1. low-density a-InGaZnO4 (ρ = 5.53 g/cm³), Zn atom (neighbours O at 1.89, 1.99, 2.03 and 2.12 Å; nearest metal Ga at 2.61 Å; 2.71 Å from the defect) at interstitial H (charge 0; as H on metal; nearest metals Zn at 1.7 Å, In at 2.4 Å, Zn at 2.7 Å, Zn at 3.0 Å and Zn at 3.8 Å): HSE06 on r2SCAN geometries (remark: a learned potential made the glass; the structure isn't a minimum in HSE06; the isotropic part lacks core polarization; this form is never the stable one in HSE06) isotropic part of the ⁶⁷Zn hyperfine interaction -10.6 MHz, ⁶⁷Zn hyperfine tensor eigenvalue closest to zero -10.0 MHz, zinc-67 principal hyperfine parameter A of intermediate magnitude -10.7 MHz, principal ⁶⁷Zn hyperfine coupling constant of largest magnitude -11.1 MHz